compound; system; method; remark; result
a single Co adatom on Cu(111) with Sn in a quarter of its top layer; -; transition-state theory on RPBE with r2SCAN+rVV10's prefactor; "not checked against measurements; the added element's arrangement is assumed"; "Γ_hop per path in the easiest direction at 25 °C 390000 s⁻¹; Γ_hop per path in the easiest direction at 100 °C 9.3e+06 s⁻¹; Γ_hop per path in the easiest direction at 250 °C 3.5e+08 s⁻¹; Γ_hop per path in the easiest direction at 400 °C 2.6e+09 s⁻¹"
gaseous Sn(hmds)(OH); name: (bis(trimethylsilyl)amido)(hydroxo)tin; ωB97M-V without VV10//ωB97X-D3(BJ); -; dipole moment 1.88 D
a-In2O3; O atom (neighbours In at 2.00 Å (which has 5 O), In at 2.08 Å (6 O), In at 2.11 Å (5 O)), defect-free quenched configuration #7, spectral broadening 1 eV, measured ZnO peak used as the energy calibration standard; LAK with a full core hole on r2SCAN geometries; "such values missed their lab check; a learned potential made the glass"; "O K-edge onset energy (σ = 0.25 Mb) 531.37 eV; normalized first moment of the O K-edge XAS spectrum over 528–548 eV 538.46 eV; location of the 1st of 3 maxima in the O K-edge absorption cross-section 532.8 eV; O K-edge XAS peak position (peak 2 of 3) 536.4 eV; photon energy at the 3rd of 3 O K-edge absorption maxima 541.4 eV"
cadmoselite (cadmium(II) selenide); bismuth substituting for selenium; DD-RSH-CAM; "spin-orbit coupling matters here, and is left out; a charge may not be stable; an unsure finite-size correction; this method missed its lab check"; "charge-state transition level (5+/3+) referenced to the VBM 0.16 eV; charge-state transition level (5+/3+) under the CBM 1.94 eV"